DFT results

amorphous La63Zr16Hf12Ti9 oxide was studied in r2SCAN (remark: a learned potential made the glass), where its low-frequency dielectric constant equals 25.1. non-crystalline ZrHfYON (22.5 at.% Zr, 7.4 at.% Hf, 7 at.% Y, 48.6 at.% O and 14.5 at.% N) was studied in r2SCAN (remark: a learned potential made the glass), where its low-frequency dielectric constant equals 23.7.